First-principles data

ZrNi4Zn in F-43m by HSE12+SOC => density of states within about 0.2 eV of the Fermi level 0.368 states/eV per atom
In2GaN3 in P-3m1, 10 GPa by DFT-PBEsol => theoretical smallest direct gap 1.026 eV